Relaxed structures from a DFT study of Ti on Si's site at the 90° Shockley partial in Si (Fd-3m)

They can include metastable forms and reference structures, such as a clean host or a free molecule. Learned potentials proposed many of the starting structures, and made any amorphous part.

The defect in the dipole's cell (Si575Ti), relaxed in r2SCAN:
576
Lattice="18.8433 -18.9121 -0.0004 21.0148 18.9121 -0.0003 0 0 15.3992" pbc="T T T"
Si 16.46 -12.987 0.05
Si 23.084 -12.993 0.046
Si 18.675 -12.201 0.042
Si 25.256 -12.159 0.036
Si 11.932 -9.845 0.037
Si 18.64 -9.841 -0.001
Si 14.17 -9.045 0.003
Si 30.726 5.796 0.05
Si 26.264 9.04 0.02
Si 21.786 9.849 0.003
Si 28.496 9.859 0.04
Si 15.164 12.172 0.031
Si 21.751 12.21 0.042
Si 17.338 13.002 0.04
Si 21.007 -16.152 0.104
Si 16.56 -15.347 0.091
Si 7.473 -6.654 0.057
Si 9.704 -5.784 0.051
Si 9.693 -3.368 0.071
Si 31.81 -2.935 0.086
Si 5.063 -2.748 0.112
Si 35.364 2.761 0.103
Si 8.648 2.898 0.129
Si 30.739 3.38 0.068
Si 4.34 3.567 0.103
Si 32.955 6.668 0.054
Si 23.967 12.998 0.053
Si 17.237 15.355 0.094
Si 23.867 15.358 0.095
Si 19.414 16.162 0.099
Si 37.943 -0.392 0.185
Si 2.477 0.403 0.194
Si 35.687 0.403 0.24
Si 4.735 -0.392 0.263
Si 31.467 -0.643 0.414
Si 9.089 0.619 0.535
Si 29.278 -0.658 1.282
Si 11.36 0.63 1.425
Si 15.745 -0.393 1.691
Si 26.371 -5.923 1.839
Si 26.427 -3.584 1.8
Si 13.147 -3.47 1.825
Si 19.896 -3.542 1.827
Si 28.64 -2.879 1.784
Si 15.448 -2.738 1.819
Si 22.135 -2.748 1.821
Si 22.453 -0.401 1.781
Si 18.009 0.395 1.755
Si 24.75 0.36 1.763
Si 18.291 2.744 1.817
Si 11.777 2.911 1.784
Si 20.529 3.548 1.834
Si 13.992 3.599 1.802
Si 14.053 5.938 1.84
Si 15.297 -9.834 1.932
Si 21.947 -9.846 1.918
Si 28.519 -9.797 1.862
Si 17.528 -9.053 1.919
Si 24.143 -9.04 1.906
Si 30.729 -6.776 1.853
Si 17.558 -6.69 1.876
Si 24.164 -6.696 1.865
Si 19.791 -5.903 1.867
Si 13.085 -5.85 1.881
Si 25.002 2.715 1.86
Si 27.326 3.416 1.898
Si 27.365 5.826 1.92
Si 20.635 5.907 1.871
Si 16.26 6.705 1.865
Si 22.869 6.695 1.885
Si 9.687 6.799 1.859
Si 16.28 9.049 1.904
Si 22.9 9.06 1.923
Si 11.9 9.818 1.86
Si 25.131 9.846 1.938
Si 18.476 9.854 1.917
Si 17.694 -16.142 2.026
Si 19.892 -15.35 2.021
Si 13.099 -13.009 1.985
Si 19.787 -12.994 1.973
Si 15.324 -12.205 1.969
Si 21.985 -12.2 1.964
Si 10.817 -9.02 1.963
Si 10.827 -6.616 1.963
Si 32.91 -5.976 1.963
Si 6.317 -5.885 1.987
Si 32.847 -3.644 2.037
Si 6.242 -3.512 2.024
Si 34.979 -2.754 2.027
Si 8.463 -2.647 2.032
Si 31.969 2.665 2.021
Si 5.438 2.769 2.039
Si 34.188 3.529 2.015
Si 7.568 3.66 2.042
Si 7.508 5.992 1.968
Si 29.613 6.631 1.969
Si 29.612 9.037 1.964
Si 18.438 12.209 1.959
Si 25.106 12.218 1.972
Si 20.636 13.003 1.971
Si 20.53 15.359 2.017
Si 22.727 16.152 2.027
Si 1.405 -0.4 2.113
Si 39.011 0.409 2.107
Si 34.621 -0.405 2.192
Si 5.803 0.422 2.212
Si 32.336 0.319 2.341
Si 8.084 -0.31 2.394
Ti 27.845 0.561 2.942
Si 12.375 -0.302 3.419
Si 14.669 0.408 3.591
Si 29.623 -3.733 3.733
Si 18.813 -2.75 3.749
Si 25.358 -2.838 3.731
Si 12.024 -2.643 3.742
Si 25.726 -0.543 3.738
Si 19.087 -0.4 3.683
Si 21.345 0.405 3.693
Si 15 2.752 3.718
Si 17.224 3.54 3.745
Si 10.775 3.759 3.735
Si 18.632 -9.85 3.85
Si 25.224 -9.826 3.837
Si 20.844 -9.064 3.839
Si 27.42 -9.05 3.789
Si 14.203 -6.655 3.811
Si 20.865 -6.712 3.798
Si 27.418 -6.731 3.77
Si 29.631 -6.04 3.766
Si 16.456 -5.895 3.797
Si 23.075 -5.926 3.789
Si 23.15 -3.585 3.754
Si 16.552 -3.534 3.75
Si 21.616 2.756 3.755
Si 23.881 3.542 3.769
Si 17.326 5.897 3.785
Si 23.977 5.906 3.806
Si 10.78 6.064 3.772
Si 12.998 6.745 3.77
Si 19.541 6.699 3.799
Si 26.231 6.672 3.827
Si 12.999 9.066 3.787
Si 19.571 9.058 3.837
Si 15.197 9.837 3.833
Si 16.554 -15.349 3.943
Si 16.455 -12.99 3.901
Si 23.083 -12.993 3.896
Si 18.669 -12.207 3.893
Si 25.256 -12.16 3.887
Si 11.945 -9.821 3.888
Si 14.181 -9.032 3.853
Si 7.475 -6.652 3.906
Si 9.705 -5.784 3.901
Si 9.694 -3.368 3.92
Si 31.732 -2.838 3.947
Si 28.539 2.742 3.92
Si 30.815 3.471 3.931
Si 30.76 5.857 3.908
Si 32.981 6.703 3.907
Si 26.26 9.056 3.855
Si 21.787 9.85 3.851
Si 28.497 9.861 3.889
Si 15.164 12.171 3.879
Si 21.752 12.21 3.89
Si 17.337 13.004 3.888
Si 23.967 12.998 3.902
Si 17.236 15.357 3.941
Si 23.868 15.359 3.944
Si 19.414 16.162 3.949
Si 21.007 -16.153 3.954
Si 5.064 -2.747 3.961
Si 37.939 -0.393 4.039
Si 2.477 0.402 4.044
Si 35.358 2.76 3.957
Si 8.649 2.898 3.979
Si 4.34 3.567 3.954
Si 4.736 -0.392 4.113
Si 35.68 0.404 4.098
Si 31.179 -0.553 4.268
Si 9.091 0.62 4.385
Si 28.795 -0.475 5.058
Si 11.361 0.63 5.274
Si 15.746 -0.393 5.54
Si 28.6 -2.803 5.585
Si 22.377 -0.39 5.632
Si 18.01 0.395 5.604
Si 24.622 0.395 5.584
Si 11.778 2.912 5.634
Si 28.52 -9.797 5.711
Si 30.729 -6.779 5.697
Si 17.556 -6.691 5.729
Si 24.157 -6.703 5.719
Si 19.787 -5.904 5.72
Si 26.365 -5.939 5.697
Si 13.086 -5.848 5.732
Si 26.423 -3.606 5.658
Si 13.148 -3.468 5.676
Si 19.888 -3.544 5.683
Si 15.449 -2.738 5.67
Si 22.121 -2.743 5.676
Si 18.29 2.744 5.666
Si 24.979 2.741 5.683
Si 20.527 3.548 5.682
Si 27.266 3.542 5.732
Si 13.993 3.599 5.651
Si 14.054 5.938 5.69
Si 20.634 5.908 5.72
Si 16.261 6.704 5.714
Si 22.867 6.698 5.734
Si 9.687 6.799 5.708
Si 11.901 9.816 5.709
Si 13.099 -13.005 5.838
Si 19.786 -12.996 5.824
Si 15.324 -12.204 5.823
Si 21.983 -12.202 5.815
Si 15.296 -9.833 5.784
Si 21.944 -9.849 5.77
Si 17.527 -9.054 5.771
Si 10.819 -9.014 5.815
Si 24.141 -9.045 5.759
Si 10.828 -6.612 5.815
Si 32.903 -5.96 5.796
Si 6.317 -5.884 5.836
Si 27.334 5.905 5.767
Si 7.509 5.992 5.818
Si 29.604 6.647 5.822
Si 16.281 9.049 5.752
Si 29.613 9.047 5.818
Si 22.9 9.062 5.771
Si 25.131 9.847 5.786
Si 18.477 9.855 5.766
Si 18.438 12.21 5.807
Si 25.106 12.218 5.82
Si 20.637 13.002 5.82
Si 17.694 -16.143 5.875
Si 19.891 -15.351 5.871
Si 32.833 -3.622 5.852
Si 6.243 -3.512 5.873
Si 34.972 -2.754 5.868
Si 8.464 -2.647 5.882
Si 31.974 2.679 5.887
Si 5.439 2.768 5.889
Si 34.193 3.534 5.875
Si 7.568 3.66 5.891
Si 20.53 15.359 5.865
Si 22.728 16.151 5.876
Si 1.406 -0.401 5.963
Si 34.565 -0.412 6.017
Si 39.011 0.409 5.956
Si 32.256 0.315 6.145
Si 5.805 0.422 6.061
Si 8.085 -0.309 6.244
Si 27.999 0.33 7.213
Si 12.376 -0.301 7.27
Si 14.671 0.408 7.442
Si 29.619 -3.699 7.53
Si 19.066 -0.4 7.546
Si 25.722 -0.397 7.466
Si 27.424 -9.052 7.641
Si 20.88 -6.693 7.649
Si 27.425 -6.734 7.622
Si 29.631 -6.015 7.596
Si 16.449 -5.901 7.649
Si 23.093 -5.892 7.638
Si 16.546 -3.538 7.604
Si 23.193 -3.537 7.6
Si 18.805 -2.752 7.604
Si 25.412 -2.745 7.569
Si 12.024 -2.642 7.593
Si 21.314 0.409 7.558
Si 28.392 2.659 7.616
Si 15 2.752 7.569
Si 21.609 2.759 7.607
Si 17.224 3.539 7.595
Si 23.874 3.546 7.612
Si 10.776 3.759 7.585
Si 17.327 5.895 7.634
Si 10.781 6.064 7.621
Si 13 6.744 7.619
Si 19.542 6.698 7.649
Si 13 9.065 7.634
Si 23.084 -12.993 7.746
Si 18.673 -12.202 7.743
Si 25.257 -12.16 7.737
Si 11.931 -9.843 7.738
Si 18.638 -9.842 7.7
Si 25.227 -9.827 7.687
Si 20.852 -9.051 7.689
Si 14.17 -9.044 7.704
Si 14.196 -6.664 7.662
Si 23.972 5.912 7.657
Si 26.219 6.702 7.689
Si 19.572 9.057 7.686
Si 26.252 9.076 7.717
Si 15.196 9.843 7.676
Si 21.787 9.849 7.701
Si 28.495 9.867 7.742
Si 15.16 12.18 7.715
Si 21.753 12.21 7.739
Si 17.336 13.005 7.735
Si 21.008 -16.153 7.804
Si 16.558 -15.348 7.794
Si 16.459 -12.988 7.752
Si 7.474 -6.648 7.758
Si 9.705 -5.781 7.752
Si 9.695 -3.366 7.771
Si 31.759 -2.873 7.797
Si 5.065 -2.748 7.811
Si 35.362 2.761 7.807
Si 8.65 2.898 7.829
Si 30.725 3.389 7.77
Si 4.34 3.567 7.803
Si 30.72 5.804 7.755
Si 32.952 6.671 7.757
Si 23.968 12.997 7.752
Si 17.232 15.358 7.784
Si 23.869 15.357 7.793
Si 19.411 16.162 7.794
Si 37.922 -0.394 7.875
Si 2.481 0.402 7.892
Si 35.653 0.398 7.921
Si 4.738 -0.392 7.962
Si 31.308 -0.592 8.173
Si 9.091 0.619 8.235
Si 29.041 -0.606 9.059
Si 11.362 0.63 9.126
Si 15.74 -0.393 9.397
Si 24.661 0.405 9.415
Si 30.728 -6.768 9.533
Si 26.368 -5.924 9.539
Si 26.429 -3.585 9.498
Si 13.146 -3.47 9.527
Si 19.896 -3.542 9.531
Si 28.64 -2.886 9.459
Si 15.445 -2.739 9.523
Si 22.131 -2.738 9.521
Si 22.403 -0.388 9.467
Si 18 0.397 9.465
Si 18.287 2.746 9.52
Si 24.974 2.75 9.533
Si 11.779 2.911 9.484
Si 27.272 3.491 9.546
Si 13.994 3.598 9.503
Si 20.524 3.55 9.536
Si 14.055 5.938 9.54
Si 15.295 -9.836 9.633
Si 21.947 -9.845 9.619
Si 28.522 -9.799 9.562
Si 17.526 -9.053 9.62
Si 24.143 -9.039 9.607
Si 17.557 -6.691 9.578
Si 24.163 -6.695 9.566
Si 32.911 -5.977 9.648
Si 13.083 -5.851 9.582
Si 19.79 -5.901 9.569
Si 20.632 5.91 9.573
Si 27.339 5.871 9.596
Si 16.262 6.704 9.562
Si 22.865 6.699 9.587
Si 9.688 6.797 9.559
Si 16.281 9.048 9.595
Si 22.898 9.063 9.624
Si 11.9 9.824 9.551
Si 18.478 9.853 9.615
Si 25.127 9.856 9.645
Si 17.697 -16.142 9.724
Si 19.893 -15.349 9.72
Si 13.094 -13.012 9.685
Si 19.788 -12.994 9.673
Si 15.321 -12.206 9.67
Si 21.985 -12.199 9.665
Si 10.815 -9.02 9.664
Si 10.826 -6.615 9.665
Si 6.316 -5.883 9.688
Si 32.848 -3.646 9.707
Si 6.242 -3.511 9.724
Si 34.979 -2.757 9.719
Si 8.464 -2.646 9.732
Si 31.96 2.665 9.723
Si 5.439 2.768 9.739
Si 34.182 3.528 9.717
Si 7.568 3.66 9.741
Si 7.51 5.991 9.668
Si 29.598 6.636 9.668
Si 29.61 9.04 9.666
Si 18.439 12.208 9.654
Si 25.103 12.224 9.677
Si 20.637 13.001 9.669
Si 20.531 15.357 9.711
Si 22.729 16.149 9.724
Si 1.405 -0.402 9.805
Si 39.009 0.408 9.792
Si 34.61 -0.41 9.883
Si 5.804 0.421 9.912
Si 32.328 0.322 10.036
Si 8.085 -0.309 10.094
Si 12.374 -0.302 11.123
Si 28.045 0.322 11.07
Si 25.756 -0.396 11.302
Si 14.669 0.409 11.297
Si 29.647 -3.741 11.411
Si 23.203 -3.531 11.446
Si 25.426 -2.741 11.417
Si 12.022 -2.643 11.443
Si 19.084 -0.399 11.394
Si 21.341 0.407 11.402
Si 15.001 2.753 11.421
Si 17.226 3.541 11.45
Si 10.775 3.758 11.435
Si 18.64 -9.841 11.549
Si 25.227 -9.826 11.536
Si 20.854 -9.048 11.538
Si 27.423 -9.049 11.488
Si 14.197 -6.664 11.511
Si 20.884 -6.69 11.497
Si 27.424 -6.729 11.466
Si 29.641 -6.046 11.456
Si 16.451 -5.9 11.498
Si 23.099 -5.887 11.486
Si 16.55 -3.537 11.453
Si 18.811 -2.75 11.452
Si 28.404 2.655 11.454
Si 21.613 2.758 11.458
Si 23.875 3.546 11.465
Si 17.326 5.899 11.487
Si 23.974 5.909 11.507
Si 10.781 6.063 11.472
Si 12.998 6.748 11.466
Si 19.543 6.698 11.504
Si 26.228 6.676 11.528
Si 12.998 9.07 11.48
Si 19.571 9.057 11.539
Si 15.2 9.831 11.525
Si 16.558 -15.346 11.641
Si 16.459 -12.987 11.6
Si 23.084 -12.993 11.595
Si 18.674 -12.2 11.592
Si 25.257 -12.159 11.586
Si 11.931 -9.845 11.587
Si 14.17 -9.045 11.553
Si 7.473 -6.652 11.608
Si 9.704 -5.784 11.602
Si 9.693 -3.368 11.621
Si 30.733 3.385 11.615
Si 30.721 5.801 11.601
Si 32.952 6.669 11.604
Si 26.256 9.057 11.562
Si 21.787 9.847 11.555
Si 28.494 9.861 11.591
Si 15.17 12.161 11.563
Si 21.751 12.209 11.592
Si 17.341 13 11.584
Si 23.966 12.997 11.607
Si 17.242 15.352 11.632
Si 23.866 15.358 11.646
Si 19.418 16.16 11.643
Si 21.008 -16.153 11.653
Si 31.779 -2.894 11.651
Si 5.063 -2.748 11.661
Si 37.952 -0.393 11.726
Si 2.474 0.401 11.74
Si 35.362 2.762 11.652
Si 8.649 2.898 11.679
Si 4.341 3.567 11.653
Si 4.733 -0.392 11.81
Si 35.7 0.406 11.774
Si 31.336 -0.613 12.025
Si 9.089 0.62 12.086
Si 29.067 -0.618 12.909
Si 11.359 0.63 12.976
Si 15.749 -0.393 13.246
Si 26.438 -3.586 13.347
Si 28.652 -2.893 13.317
Si 22.43 -0.39 13.317
Si 18.016 0.395 13.315
Si 24.697 0.4 13.266
Si 11.777 2.912 13.334
Si 28.52 -9.798 13.41
Si 30.735 -6.781 13.395
Si 17.56 -6.69 13.427
Si 24.166 -6.694 13.414
Si 13.084 -5.851 13.431
Si 19.793 -5.9 13.418
Si 26.372 -5.924 13.388
Si 13.147 -3.47 13.376
Si 19.901 -3.541 13.379
Si 15.447 -2.739 13.371
Si 22.138 -2.737 13.369
Si 18.294 2.744 13.372
Si 24.984 2.745 13.381
Si 20.535 3.545 13.392
Si 27.282 3.475 13.397
Si 13.991 3.602 13.352
Si 14.052 5.942 13.389
Si 20.637 5.905 13.425
Si 27.346 5.856 13.446
Si 16.259 6.707 13.415
Si 22.873 6.69 13.443
Si 9.687 6.798 13.408
Si 11.902 9.814 13.407
Si 13.097 -13.011 13.533
Si 19.788 -12.993 13.522
Si 15.323 -12.205 13.519
Si 21.986 -12.199 13.514
Si 15.296 -9.835 13.482
Si 21.948 -9.844 13.468
Si 17.528 -9.052 13.469
Si 10.815 -9.022 13.513
Si 24.144 -9.038 13.456
Si 10.826 -6.617 13.514
Si 32.923 -6.001 13.494
Si 6.316 -5.885 13.537
Si 32.874 -3.678 13.549
Si 7.509 5.991 13.517
Si 29.601 6.631 13.517
Si 29.611 9.036 13.515
Si 16.279 9.051 13.452
Si 22.901 9.056 13.477
Si 25.134 9.837 13.496
Si 18.476 9.854 13.467
Si 18.437 12.209 13.508
Si 25.106 12.212 13.527
Si 20.636 13.002 13.521
Si 17.697 -16.141 13.573
Si 19.894 -15.349 13.569
Si 6.241 -3.513 13.574
Si 34.994 -2.764 13.567
Si 8.462 -2.647 13.582
Si 31.968 2.667 13.569
Si 5.438 2.768 13.588
Si 34.188 3.53 13.566
Si 7.567 3.66 13.591
Si 20.529 15.358 13.565
Si 22.726 16.152 13.577
Si 1.407 -0.4 13.661
Si 34.65 -0.413 13.718
Si 39.014 0.41 13.652
Si 32.387 0.329 13.849
Si 5.801 0.421 13.761
Si 8.082 -0.31 13.944
Si 28.089 0.286 14.933
Si 12.374 -0.302 14.969
Si 14.668 0.409 15.141
Si 19.1 -0.402 15.246
Si 25.789 -0.407 15.162
Si 27.423 -9.05 15.338
Si 20.885 -6.691 15.346
Si 27.426 -6.73 15.317
Si 29.642 -6.042 15.311
Si 16.452 -5.9 15.346
Si 23.1 -5.889 15.335
Si 29.652 -3.733 15.275
Si 16.55 -3.537 15.3
Si 23.204 -3.533 15.295
Si 18.812 -2.752 15.299
Si 25.428 -2.745 15.266
Si 12.023 -2.643 15.292
Si 21.368 0.398 15.258
Si 28.419 2.631 15.309
Si 14.999 2.753 15.268
Si 21.629 2.75 15.315
Si 17.223 3.541 15.296
Si 23.9 3.527 15.327
Si 10.774 3.759 15.284
Si 17.326 5.898 15.335
Si 10.78 6.064 15.321
Si 12.998 6.746 15.319
Si 12.999 9.067 15.337
Si 25.227 -9.826 15.385
Si 20.855 -9.049 15.387
Si 14.197 -6.664 15.36
Si 23.985 5.894 15.365
Si 26.244 6.648 15.39
Si 19.541 6.699 15.35
Si 19.571 9.058 15.388
Si 15.197 9.838 15.383
